DFT results

According to transition-state theory on r²SCAN+rVV10 (no better than guessing on published processes), the initial uptake of (cyclopentadienyl)tris(dimethylamido)hafnium with no inhibitor on bare Cu(111) vs. hydroxylated monoclinic ZrO2(-111) (4.5 bridging OH nm⁻²) (precursor at 10 Pa) (remark: this method missed its lab check on sticking probabilities; first steps on ideal surfaces, not a film's selectivity; this approach missed its lab check on selectivity; uptake on Cu(111) may be too high) has a log10 of the uptake rate ratio of Cu(111) to ZrO2 at 150 °C of 0.0, a log10 of the uptake rate ratio of Cu(111) to ZrO2 at 250 °C of -0.1 and a log10 of the uptake rate ratio of Cu(111) to ZrO2 at 350 °C of -0.4.